Simulation summary

Calculations on aqueous Ge-O scission with H3PO4 as the etching species (Ge(OH)3-OSi(OH)3 cluster for SiGe oxide) (microsolvated by 3 extra waters, 1 mol/L etchant, associative route) with ωB97M-V/SMD//B3LYP-D4 (remark: this method missed its lab check) yield a gas-phase electronic part of the Gibbs energy barrier at 25 °C of -140.3 kJ/mol, a continuum solvation part of the Gibbs energy barrier at 25 °C of 110.3 kJ/mol, a zero-point part of the Gibbs energy barrier at 25 °C of 4.0 kJ/mol, a thermal enthalpy part of the Gibbs energy barrier at 25 °C of -7.1 kJ/mol and an entropic (-TΔS) part of the Gibbs energy barrier at 25 °C of 74.1 kJ/mol.
Calculations on Cu migration by the vacancy mechanism in NbN (P-6m2) (on N's site, paired with a vacancy of N) with optB86b-vdW on r2SCAN geometries (remark: not checked against measurements; activation energies built on it missed their lab check) yield a migration barrier (within the (001) plane) of 2.58 eV, a upper bound on the migration barrier (in all three dimensions) of 5.12 eV and a top of the highest hop in which the guest moves (above the lowest guest-vacancy pair) of 0.65 eV.
With rev-vdW-DF2, we obtain for the reaction Ni(CH2CCH2)* → Ni* + CH2CCH2* on Si-terminated NiSi2(111) (remark: the saddle has no imaginary mode on a rigid slab) a Ni-C distance in the transition state (breaking bond) of 2.88 Å, a net Bader charge on the adsorbate in the transition state of -1.48 e and a zero-point correction to the forward barrier of -0.01 eV.
With ωB97M-V//ωB97X-D3(BJ), we obtain for the gas-phase dissociation InMe(SH)⁺ → In(SH) + CH3⁺ (remark: not checked against measurements) a dissociation energy at 0 K of 4.08 eV.
Calculations on a pair of neutral Cl and Re atoms in vacuum (lowest electronic state found, relative to the separated-atom limit) with scalar-relativistic LDA (remark: not checked against measurements) yield an interaction energy (0.3 Å apart) of 7413.3 eV, an interaction energy (0.35 Å apart) of 4956.2 eV, an interaction energy (0.4 Å apart) of 3424.8 eV, an interaction energy (0.45 Å apart) of 2410.2 eV, an interaction energy (0.5 Å apart) of 1728.8 eV and an interaction energy (0.6 Å apart) of 950.7 eV.
With r2SCAN+rVV10, we obtain for one Xe atom in hydrogenated amorphous silicon carbonitride (SiCN:H) with 21% H (modelled as Si46N32C26H28) (at one cell's lowest site, centred 2.35 Å from the nearest atom of the undisturbed glass, closest contact Xe to H 2.47 Å, at rest) (remark: the glass is a bond-switching model; bonds of the glass change; counted from a lower form of the glass) a Bader charge of Xe of 0.04 e, a largest displacement of an atom of the glass of 0.57 Å and a strain energy of the glass of 0.04 eV.
Calculations on the aqueous conversion of [Ru(HO2)(OH)3(H2O)2] (octahedral, triplet, ligand bound by 1 O, protonated at O) to [Ru(HO2)(OH)3(H2O)] (trigonal bipyramidal, singlet, ligand bound by 1 O, protonated at O) (balanced by liquid water; ligand, in any protonation state: peroxide) with ωB97M-V/SMD//B3LYP-D4 with no outer waters (remark: not checked against measurements) yield a standard Gibbs energy change at 25 °C of -1.6 kJ/mol.
With r2SCAN on HSE06 geometries, we obtain for a defect pair of a missing Sn atom and O-site F in tetragonal rutile tin dioxide (charge -2, spin 1/2, about C1 symmetry, nucleus: Sn with 6 O at 2.03 to 2.07 Å, 3.95 Å from the atom with the most spin) (remark: the isotropic part lacks core polarization) an isotropic ¹¹⁹Sn hyperfine coupling a of 31.8 MHz and an axial ¹¹⁹Sn hyperfine coupling b (A∥ = a + 2b) of -0.36 MHz.
With PBEsol, we obtain for the band of the symmetric N-H stretch of weakly hydrogen-bonded NH2 bonded to Ga (6 modes per cell) on GaN(0001) covered by 3/4 ML NH2 + 1/4 ML NH3 at Ga atop sites (in-plane cell area of 1.0 nm²) (remark: the slab has an unscreened polarization field) a mean length of the stretching bonds of 1.028 Å.
Calculations on a neutral Al atom on Ga's site in clean GaAs(111)B-2×2 (1.66 nm² cell) with ωB97M-V//r2SCAN+rVV10 (remark: r2SCAN+rVV10 missed its lab check) yield a segregation energy from the sixth atomic layer to the second atomic layer (negative if favourable) of 0.00 eV and a segregation energy from the sixth atomic layer to the fourth atomic layer (negative if favourable) of -0.01 eV.
Calculations on a slab model of the orthorhombic Pca21 HfO2 (010) surface (free-standing, 4 cation layers) (polar axis [001], F-substituted surfaces, 2 O per 26 Å² on each face exchanged for 2 F apiece) with r2SCAN+rVV10 (remark: not checked against measurements; it may have no barrier to the lower form; only metastable) yield a mean bond length in cation layer 1 (counted from the face with the higher vacuum level) of 2.079 Å, a mean bond length in cation layer 2 (counted from the face with the higher vacuum level) of 2.129 Å, a mean bond length in cation layer 3 (counted from the face with the higher vacuum level) of 2.129 Å and a mean bond length in cation layer 4 (counted from the face with the higher vacuum level) of 2.097 Å.
With r2SCAN+rVV10, we obtain for wurtzite GaN doped with 25% B on the cation sites (0 GPa, Ga36B12N48 quasirandom supercell, single configuration) a mean Born effective charge of Ga (perpendicular to c) of 2.61 e, a mean Born effective charge of Ga (along c) of 2.78 e, a mean Born effective charge of B (perpendicular to c) of 2.35 e, a mean Born effective charge of B (along c) of 2.32 e, a mean Born effective charge of N (perpendicular to c) of -2.54 e and a mean Born effective charge of N (along c) of -2.66 e.
With r2SCAN+rVV10, we obtain for tricarbonyl(trimethylenemethane)ruthenium adsorbed on a full inhibitor layer of 1,3-dimethylimidazol-2-ylidene (bound by IMe + H* → C5H9N2*; 0.7 per nm²) on methylated a-SiO2 representing SiOCH, with surface densities of 2.8 nm⁻² for Si-CH3 and 1.4 nm⁻² for OH (A = 1.45 nm² per cell) (remark: one patch of a glass that a learned potential made; the slab may have a lower form) a shortest distance from the molecule's Ru to the surface's H of 2.79 Å, a height of the precursor's Ru above the undisturbed layer's top heavy atom of 2.3 Å and a net Bader charge of the adsorbed molecule of 0.03 e.
Calculations on the reaction Ru(EtCp)2 → Ru(EtCp)* + EtCp* (Ru(EtCp)2 = bis(ethylcyclopentadienyl)ruthenium) at a full inhibitor layer of butylamine (bound by BuNH2 → C4H10N* + ½ H2; 6.1 per nm²), less one molecule per cell, on bare Cu(111) (1.48 nm² cell, gas at 10 Pa) with transition-state theory on rev-vdW-DF2//r2SCAN+rVV10 (remark: not checked against measurements; from a constrained structure, not a true saddle; the inhibitors move aside, over an unknown barrier; with estimated vibrations) yield a log10 of the rate constant of the reaction from the adsorbed state in s⁻¹ (250 °C) of -47.8.
Calculations on polar orthorhombic (Pca21) ZrO2 with Ca on 9.38% of the cation sites and compensating vacancies on 4.69% of the O sites (0 GPa, Zr29Ca3O61 quasirandom supercell, single configuration) with PBEsol (remark: not checked against measurements; the polar phase is strongly distorted) yield a mean optical permittivity of 5.27.
With r2SCAN, we obtain for a Zn atom (bonded to 3 O; to 4 O without the defect; 1.93 Å from the defect) at an O vacancy (charge 0; the missing O was bonded to 1 Ga and 2 Zn; nearest metals Zn at 1.5 Å, Ga at 1.7 Å, Zn at 1.9 Å, Zn at 3.2 Å and Zn at 3.5 Å) in amorphous InGaZnO4 (cooled at 3 K/ps) (remark: such values missed their lab check; a learned potential made the glass) a quadrupole coupling C_Q of ⁶⁷Zn of -38.6 MHz and a field-gradient asymmetry η of 0.66.
With r2SCAN, we obtain for AuCuSn (I4/mmm) (relaxed using the r2SCAN functional) a ballistic conductance per area (across the (001) plane) of 0.525 ×10¹⁵ S/m², a ballistic conductance per area (across the (100) plane) of 0.756 ×10¹⁵ S/m², a ballistic conductance per area (across the (110) plane) of 0.726 ×10¹⁵ S/m², a ballistic conductance per area (across the (101) plane) of 0.756 ×10¹⁵ S/m² and a ballistic conductance per area (across the (111) plane) of 0.728 ×10¹⁵ S/m².
Calculations on wz-Al0.75Sc0.25N with Si and compensating vacancies on 6.25% and 2.08% of the cation lattice sites, respectively (0 GPa, Al32Sc12Si3N48 quasirandom supercell, single configuration) with HSE06 yield a longitudinal sound speed along c at open circuit of 9.25 km/s.
Calculations on the gas-phase reaction Co(MeCp)2 + H2O → Co(MeCp)(OH) + MeCpH with PBE0-D3(BJ) (remark: not checked against measurements; a ground state's spin is unsure; the products need a change of spin; the barrier from the reactants' complex may be much higher) yield an activation enthalpy at 298 K (one step, from separated reactants) of 104.0 kJ/mol and an activation entropy at 298 K and 1 bar (one step, from separated reactants) of -141 J/(mol K).
With CCSD(T)//ωB97X-D3(BJ), we obtain for gaseous PdI2 (name: palladium diiodide) (remark: not checked against measurements; probably a little low, as the bonds to iodine come out too short) a vertical electron affinity of 2.36 eV and an anion vertical detachment energy of 4.23 eV.
With HSE06 on r2SCAN geometries, we obtain for one impact of a neutral 35 eV Ar atom on (100)-oriented Si slab with a 2×1 reconstruction and every dimer atom singly terminated by F (incident along the normal, on a line that passes 1.31 Å from Si 2.5 Å below the top and 0.63 Å from Si 3.9 Å below the top, slab at 0 K, at the moment of the greatest force on the projectile) (remark: not checked against measurements; one trajectory, not a mean) a potential energy (relative to the slab at rest and the projectile far away) of 18.54 eV.
With HSE06-D3(BJ) on r2SCAN+rVV10 geometries, we obtain for one Ne atom on free-standing monolayer h-BN with a four-atom hole (one N and its three neighbours) whose 6 rim atoms are replaced by O (remark: r2SCAN+rVV10 missed its lab check on the few such cases measured; partly strain, at r2SCAN+rVV10's lattice constant) an energy relative to the free gas (at the transition state for passing through) of 0.283 eV and a barrier to pass through the sheet from its physisorption well of 0.314 eV.
In the lab, SiC (6H, P63mc) shows a defect level above the valence band of 0.6 eV (for Be, acceptor, second level, thermal ionisation). In the lab, SiC (phase not stated) shows a defect level above the valence band of 0.42 eV (for Be, Hall mobility, acceptor, one of two levels of double acceptor, simplified analysis, Hall measurements). With HSE06, we obtain for Si-site Be in 4H-silicon carbide (P63mc) (Si_h site, net magnetic moment 1 μB when the charge is -1 and 0 μB when it is -2) a transition level above valence band (-1/-2) of 1.13 eV and a transition level below conduction band (-1/-2) of 2.01 eV.
Calculations on migration of the As_N–V_N pair in B1 zirconium nitride (path: the lowest for long-range travel) with r2SCAN (remark: a rival form or path lies close; not checked against measurements) yield a lowest principal value of the saddle's elastic dipole less the ground state's orientation average (positive if it expands the crystal) of -13.3 eV, a middle principal value of the saddle's elastic dipole less the ground state's orientation average (positive if it expands the crystal) of 1.4 eV and a highest principal value of the saddle's elastic dipole less the ground state's orientation average (positive if it expands the crystal) of 30.2 eV.
With ωB97X-D3(BJ), we obtain for the transition state of the gas-phase abstraction Ru(CH2CHCHCH2)(PhEt) + H → Ru(cyclo[C(CHCH3)CHCHCHCHCH])(CH2CHCHCH2) + H2 (doublet path; PhEt: ethylbenzene) a C-H distance (breaking bond) of 1.29 Å, a C-H Mayer bond order (breaking bond) of 0.54, a H-H distance (forming bond) of 1.00 Å and a H-H Mayer bond order (forming bond) of 0.44.
With ωB97X-D3(BJ), we obtain for the first-order saddle point on the gas-phase addition pathway from WO2Cl2 + SiH2Cl2 to WO(SiH2ClO)Cl3 (singlet pathway) a magnitude of the imaginary frequency of 150 cm-1 and a total Hirshfeld charge on the first reactant's atoms of 0.01 e.
With PBEsol, we obtain for Zn-Zr co-doped wurtzite AlN with 16.7% Zn and 16.7% Zr on the cation sites ((0001) film, +1% biaxial strain, one Al32Zn8Zr8N48 SQS) (remark: the same calculation in HSE06 missed its lab check) a computed band gap (counting any defect levels) of 1.8 eV.
With a collision-limit estimate on ωB97M(2)//PBE0-D3(BJ), we obtain for the gas-phase reaction Ag(hfac)(PH3) → Ag(hfac) + PH3 (hfac: hexafluoroacetylacetonato) (remark: not checked against measurements) a log10 of an upper bound on the high-pressure rate constant in s⁻¹ (200 °C) of 3.0, a log10 of an upper bound on the high-pressure rate constant in s⁻¹ (300 °C) of 5.4 and a log10 of an upper bound on the high-pressure rate constant in s⁻¹ (400 °C) of 7.0.
With HSE06 on r2SCAN geometries, we obtain for a Zn atom (bonded to 4 O; to 5 O without the defect; 3.80 Å from the defect) at an O vacancy holding one H (charge +1; as H on metal; the missing O was bonded to 1 In, 1 Ga and 2 Zn; nearest metals Zn at 1.9 Å, Ga at 1.9 Å, In at 2.2 Å, Zn at 2.4 Å and In at 3.4 Å) in amorphous In-Ga-Zn oxide (In:Ga:Zn = 1:1:2) (remark: such values missed their lab check; a learned potential made the glass) a quadrupole coupling C_Q of ⁶⁷Zn of -16.8 MHz.
Calculations on the reaction NH3(g) + CH3* → NH2* + CH4(g) (exchange with a surface group; the molecule's H atom bonds to the surface group's C atom, and the rest of the molecule stays on the surface) at a surface Ga atom on otherwise H-passivated GaN(0001) slab in which one In replaces the nearest like top-layer atom not bonded to the reactive site (three-quarters of the surface atoms H-terminated, an adjacent Ga among them, A = 1.05 nm² per cell) with rev-vdW-DF2//r2SCAN+rVV10 (remark: not checked against measurements) yield an adsorption energy before reaction (negative if bound) of -1.71 eV, a reaction energy (from the separated reactants to the separated products) of -0.74 eV and a reaction energy (from the separated reactants to the adsorbed products, before desorption) of -0.53 eV.
Calculations on a C dangling bond (backed by three Si) near the interface of nitrided SiO2 on 4H-SiC(11-20) (0.7 Å into the 4H-SiC from interface 2, total charge 0, reaction: C• + H2 → C-H + H) with HISS (remark: one path at one site in one model; the same calculation in HSE06 missed its lab check) yield an energy of the initial state relative to the neutral dangling bond alone and H2 in the gas of 0.03 eV, an energy of the transition state relative to the neutral dangling bond alone and H2 in the gas of 0.68 eV, an energy of the final state relative to the neutral dangling bond alone and H2 in the gas of 0.08 eV and a reaction energy from separated reactants to separated products of 0.05 eV.
Calculations on tetragonal P42/nmc Hf0.5Zr0.5O2 with Mg substituting 3.12% of the cation sites and charge-compensating vacancies on 1.56% of the O sites (lattice-matched to the polar phase's (111) plane under +3% biaxial strain, own minimum-energy orientation, cation disorder from a single Zr16Hf15MgO63 SQS) with r2SCAN+rVV10 (remark: the tetragonal cell is distorted, and is tetragonal only on average) yield a volume per cation site of 34.08 Å³ and a mean in-plane stress (positive if tensile) of 4.2 GPa.